Computed values

Calculations on GeMn2Ni3 (I4/mmm) with PBE yield a crystallographic density Dx of 8.23 g/cm3, a decomposition energy (negative if stable) of 38 meV/atom, an E_coh of 4.47 eV/atom and a DOS(EF) of 0.76 per eV per atom. With r2SCAN, we obtain for CuNi3O4 (Pm-3m) a misfit strain for the best symmetry-preserving match to Fe(001) of 2.8 %, a minimum coincidence cell area A_min on Fe(001) (misfit ≤ 2%) of 140 Å², a lattice mismatch strain with Fe(001) for the best simple match that retains symmetry of 2.8 % and a misfit strain for the best simple lattice match to Fe(001) of 2.8 %.